Compound	Case	Theory	Remark	Result
Ti_Al in an amorphous-Al2O3 stack with TiN(001) electrodes on both sides	2.0 Å from the electrode surface plane at interface 1, coordinated by 4 O, 8.6×10¹³ cm⁻²	HSE	one site in one model; the defect moves or rebonds away from this site	electrons donated by the defect to the electrode (Bader) -0.05; Bader charge of the Ti atom 1.99 e
La doping on the Al site in an amorphous Al2O3 capacitor stack with Mo(110) electrodes on both sides	2.7 Å from the electrode surface plane at interface 1, coordinated by 4 O, 8.9×10¹³ cm⁻²	GGA-PBEsol	one site in one model	electrons donated by the defect to the electrode (Bader) -0.03; Bader charge of the La atom 1.92 e
oxygen vacancy defect in an amorphous HfO2 capacitor with top and bottom TaN(001) electrodes and 4.8 more oxygen atoms per nm²	mixed Hf/Ta site (2 Hf, 1 Ta), 2.0 Å from the electrode's outermost plane at interface 1, 8.0×10¹³ cm⁻²	GGA-PBEsol	one site in one model; includes another atom's leaving its site; only metastable here	electrons donated by the defect to the electrode (Bader) 1.10
interstitial F in a stack of monoclinic HfO2(010) between TiN(001) electrodes with 7.5 extra O per nm²	0.6 Å from the outermost atomic plane of the electrode at interface 1, 9.4×10¹³ cm⁻²	r²SCAN	one site in one model	electrons donated by the defect to the electrode (Bader) -0.91; nearest-neighbor distance of the F atom, to Ti 2.04 angstrom; Bader charge of the F atom -0.80 e
oxygen vacancy in Pt(111)/amorphous SiO2/Pt(111) capacitor stack	mixed Pt/Si site (2 Pt, 1 Si), 1.5 Å from the electrode's outermost plane at interface 1, 9.9×10¹³ cm⁻²	HSE	one site in one model; run without spin	electrons donated by the defect to the electrode (Bader) 1.06
substitutional Ti on the Hf site in the Ti3AlC(001)/m-HfO2(001)/Ti3AlC(001) metal–insulator–metal stack	3.0 Å from the electrode surface plane at interface 1, coordinated by 6 O, 7.5×10¹³ cm⁻²	LAK	one site in one model	electrons donated by the defect to the electrode (Bader) -0.25; Bader charge of the Ti atom 1.99 e
C doping on the O site in an amorphous HfO2 capacitor stack with Pt(111) electrodes on both sides	mixed Hf/Pt site (2 Hf, 1 Pt), 1.2 Å from the electrode's outermost plane at interface 1, 9.9×10¹³ cm⁻²	HSE	one site in one model; the defect moves or rebonds away from this site; includes another atom's leaving its site; run without spin	electrons donated by the defect to the electrode (Bader) 1.42; Bader charge of the C atom 0.65 e
F_O in the TiN(001)/m-ZrO2(010)/TiN(001) stack	in the m-ZrO2 dielectric, 9.8 Å from the terminating plane of the electrode at interface 1, first shell of 3 Zr, density per area 9.2×10¹³ cm⁻²	LAK	one site in one model	electrons donated by the defect to the electrode (Bader) 0.37; Bader charge of the F atom -0.82 e